First-principles data

- PbSn(BF4)F3 (P1), window: 120 400: r²SCAN Raman shift of the strongest line from 120 to 400 cm⁻¹ 278 cm^-1, Raman efficiency of the most intense line between 120 and 400 cm⁻¹ 10.9 10⁻⁹ per cm and steradian, differential Raman cross-section per unit volume summed over all non-LO lines between 120 and 400 cm⁻¹ 66.1 10⁻⁹ per cm and steradian, Raman area ratio A_peak/A_total (strongest peak within 120–400 cm⁻¹ over full spectrum) 8 %, maximum zone-center phonon frequency without the nonanalytic correction 1113 cm^-1
- NaAu(SH)2 (#5), window: 120 400: r²SCAN (remark: with a line 90% as strong at 255 cm⁻¹) Raman shift of the strongest line from 120 to 400 cm⁻¹ 344 cm^-1